Task: estimate the scalar-relativistic r2SCAN result for an isolated neutral Ge–Au atom pair (lowest state found, repulsive part of V(R), classical collision of moving Au with stationary Ge, lab-frame projectile energy) (remark: not checked against measurements).
Answer: nuclear stopping cross section at 371 eV 692 eV Å², nuclear stopping cross section at 1114 eV 1370 eV Å², nuclear stopping cross section at 3712 eV 2570 eV Å² and nuclear stopping cross section at 11136 eV 4290 eV Å²

Task: estimate the r2SCAN molecular dynamics result for the recoil ejection of N from the surface of bare (10-10)-oriented GaN surface (kick 50° from the outward normal at a random open azimuth to the N atom, which has 3 N-Ga bonds to the surface and is outermost, 0.99 nm² cell at 0 K, one trajectory after a recoil of 8.592 eV).
Answer: N height change z(7.93 fs) − z(0) 0.54 Å, N height change z(15.35 fs) − z(0) 1.02 Å, N height change z(25.76 fs) − z(0) 1.56 Å, N height change z(36.53 fs) − z(0) 2.01 Å, N height change z(52 fs) − z(0) 2.55 Å and N height change z(69.11 fs) − z(0) 3.01 Å

Task: estimate the PBEsol result for 4-atom Ag cluster on α-SiO$_2$(101) (cristobalite) with a surface F density of 4.9 nm⁻² (not reacted with the substrate) (remark: the same calculation in r2SCAN+rVV10 missed its lab check).
Answer: energy of the heaped or upright form less the flat-lying form -0.01 eV

Task: estimate the LAK + Landauer transport result for Al substituting for Cu at the asymmetric 37° grain boundary (-4 -3 5)/(-1 0 1) in θ-CuAl2 (lowest-energy configuration found, 1.73 antisites/nm²) (remark: the same calculation in r2SCAN missed its lab check on pure metals' clean boundaries; includes any change in the boundary's own structure).
Answer: RA_doped − RA_clean -0.054 fΩ m²

Task: estimate the r2SCAN result for an O atom (neighbours Zn at 1.94 Å (which has 4 O), In at 2.10 Å (5 O), In at 2.16 Å (5 O), Zn at 2.21 Å (4 O); 2.56 Å from the defect) at interstitial H (charge -1; as H on metal; nearest metals Zn at 1.6 Å, In at 2.1 Å, Zn at 2.6 Å, Zn at 3.2 Å and Zn at 3.2 Å) in amorphous In-Zn oxide (In:Zn = 1:5) (remark: not checked against measurements; a learned potential made the glass; usually not the lowest form at this charge; without the cell's charged background, about 0.2 eV higher per unit of positive charge; with the core hole its sign may differ).
Answer: initial-state chemical shift of the O 1s binding energy from its mean in the defect-free film 0.20 eV and ΔE$_B$(O 1s, initial state) with respect to the same site in the defect-free cell -0.80 eV

Task: estimate the r2SCAN+rVV10 result for lutetium- and fluorine-doped TiO$_2$ anatase (1 Lu in place of titanium and 1 F in place of oxygen in 8 formula units) (lowest arrangement found, stress-free, space group Cmm2, the ideal anatase cell's axes a ≤ b) (remark: not checked against measurements; includes local shifts around the defects).
Answer: mean polar off-centring of titanium along the a axis 0.000 Å, mean Ti polar displacement along the b axis 0.000 Å and mean Ti polar displacement along the c axis 0.047 Å

Q: What does PBEsol + dilute-defect thermodynamics give for Al4Ca [I4/mmm] (0.2 at.% excess Al) (remark: the same calculation in r2SCAN missed its lab check on diffusion in compounds)?
A: The Q$_{eff}$ for basal-plane diffusion via Al vacancies at 300 °C, E$_f$ + E$_m$ is 0.69 eV, the effective activation energy for diffusion in the basal plane via the Ca antisite-vacancy pair at 300 °C (formation + migration) is 4.08 eV and the effective activation energy for Al interstitial-mediated diffusion in the basal plane at 300 °C (formation + migration) is 2.10 eV.

Task: estimate the HSE06 on r2SCAN geometries result for an interstitial Cu atom in densified a-SiO$_2$ (-1 charge state, Fermi level at the middle of the gap, averaged over supercells using the most stable site in each) (remark: not checked against measurements; the glass is a bond-switching model).
Answer: solution energy (atomic Cu reference) 1.10 eV

Q: What does harmonic transition-state theory on r2SCAN+rVV10//rev-vdW-DF2 give for the reaction Ru(C6H6)(chd)* → Ru(cyclo[CH2CHCHCHCHCH])(C6H6)* + H* on Ru(0001) (chd: 1,3-cyclohexadiene) (remark: the same calculation in rev-vdW-DF2 missed its lab check on barriers)?
A: The log10(k$_1$/s⁻¹), forward step, T = 200 °C is -0.3, the log10(k$_1$/s⁻¹), forward step, T = 300 °C is 1.9, the log10(k$_1$/s⁻¹), forward step, T = 400 °C is 3.5, the common logarithm of the rate constant of the back reaction in s⁻¹ per site, at 300 °C and unit coverages is -23.8 and the log10 of the reactive uptake coefficient per gas-surface collision at T = 300 °C is 0.0.

Task: estimate the HSE06-D3(BJ)//r2SCAN+rVV10 result for the etch step (*Si)2(*SiF)SiF + H2O(g) → (*Si)2(*SiF)Si(OH) + HF(g) (H2O replacing F) on F-terminated Si(100)-(2×1) (one F per dimer atom) (computational cell spanning 1.18 nm² in the surface plane) (remark: not checked against measurements).
Answer: adsorption energy of the pre-reaction complex (negative if exothermic) -0.53 eV, E$_{rxn}$ (non-interacting products minus non-interacting reactants) 0.24 eV, reaction energy from separated reactants to adsorbed products -0.22 eV and energy required to desorb the volatile reaction product 0.46 eV

Task: estimate the HSE06 on r2SCAN+rVV10 geometries result for a free-standing (111) slab of polar orthorhombic (Pca21) HfO$_2$ with 2 cation layers (polar axis ∥ c, double-sided H$_2$O adsorption at 4 per 45 Å² per face) (remark: not checked against measurements; some molecules are loosely bound and turn easily; sensitive to the arrangement of H; the k-mesh can miss a band edge).
Answer: electron affinity (EA) based on the bulk conduction band edge, on the face with positive polarisation charge 0.24 eV and electron affinity of the P− face measured from the bulk E$_C$ 0.69 eV

Task: estimate the LAK on r2SCAN geometries result for an O atom (bonded to 3 In and 1 Ga; 3.63 Å from the defect) at interstitial H (charge +1; as a hydroxyl; nearest metals Ga at 2.4 Å, Ga at 2.5 Å, In at 2.6 Å, In at 2.9 Å and In at 3.1 Å) in amorphous indium gallium oxide with an atomic In:Ga ratio of 1:2 (remark: such values missed their lab check; a learned potential made the glass).
Answer: ¹⁷O quadrupole coupling constant (C_Q) 2.61 MHz

Q: What does PBEsol on r2SCAN+rVV10 geometries give for a rutile TiO$_2$ supercell (16 formula units) with 1 Al and 1 P substituting for Ti atoms (lowest-energy configuration found, relaxed to zero stress, space group P1, parent rutile axes with a ≤ b) (remark: not checked against measurements; the rutile cell can't hold a distortion that may lower it)?
A: The a-axis Born effective charge averaged over the P atoms is 3.90 e, the site-averaged b-axis Born effective charge of phosphorus is 3.48 e, the mean Born effective charge Z*$_{cc}$ of P is 5.05 e, the a-axis Born effective charge averaged over the O atoms is -2.72 e, the site-averaged b-axis Born effective charge of oxygen is -2.74 e and the mean Born effective charge Z*$_{cc}$ of O is -3.35 e.

Q: What does scalar-relativistic r2SCAN give for an isolated neutral Ge–Ag atom pair (for the lowest-energy unrestricted determinant found)?
A: The net number of unpaired spins at a separation of 1.3 Å is 3, the net number of unpaired spins at a separation of 1.4 Å is 3, the net number of unpaired spins at a separation of 1.5 Å is 3, the net number of unpaired spins at a separation of 1.6 Å is 1, the net number of unpaired spins at a separation of 1.8 Å is 1 and the net number of unpaired spins at a separation of 2 Å is 1.

Task: estimate the PBEsol result for polar orthorhombic (Pca21) Hf0.5Zr0.5O2 with Mg on 6.25% of the cation sites and compensating vacancies on 3.12% of the O sites (stress-free, one quasi-random Hf15Zr15Mg2O62 cell, uniform polarization reversal with the polar and spacer layers swapping roles) (remark: the same calculation in r2SCAN+rVV10 missed its lab check; real films switch at far lower fields).
Answer: homogeneous-switching coercive field from the path's steepest slope, forward 9.3 MV/cm and intrinsic coercive field from the maximum slope of the switching path, backward 4.9 MV/cm

Q: What does r2SCAN+rVV10 give for an O atom (bonded to H and C, and to Cu of the surface; donating an H bond to O) of intact adsorbed hexafluoroacetylacetone (enol) on bare Cu(111) (coverage 1.14 per nm²)?
A: The internuclear distance of the oxygen-hydrogen bond is 0.99 Å, the internuclear distance of the oxygen-carbon bond is 1.44 Å, the length of the O-Cu bond to the substrate is 2.10 Å, the H···acceptor distance of the hydrogen bond donated to O is 1.74 Å and the height above the topmost non-hydrogen atom of the adsorbate-free surface is 2.0 Å.